First-principles data

HSEsol gives Cu3In2GaTe6 (Cm) a DOS near EF (about ±0.4 eV) of 0.052 states/eV per atom and a ΔH_mix relative to CuGaTe2 (R3m) and CuInTe2 (R3m) of -0.531 meV atom⁻¹.
DFT (PBEsol) predicts that ScAl3GeO8 (Cm) has an E_f of -2.8 eV atom⁻¹.
DFT-LDA gives In6GaAlAs8 (R3m) (remark: doubtful: it includes the strain energy of another functional's geometry) an E_f of -0.2 eV atom⁻¹.
N12 predicts that AlB2-type VB2 (P6/mmm) has a lowest ω_opt(Γ) (< 0 if imaginary) of 497.3 1/cm.
DFT (r2SCAN) predicts that CsRb3Pd2H8 (P-4) has a static relative permittivity of 6.
DFT (r2SCAN) predicts that SrBrI (P4/nmm) (remark: without LO-TO splitting) has a highest phonon wavenumber at q = 0 (without LO–TO splitting) of 146 1/cm.
hybrid DFT (HSE06) predicts that LiLaS2 (I41/amd) has a calculated bandgap energy of 3.0 eV.
DFT (PBEsol) gives Ti2HgI2Br2 (C2/m) a calculated smallest direct gap of 0.286 eV.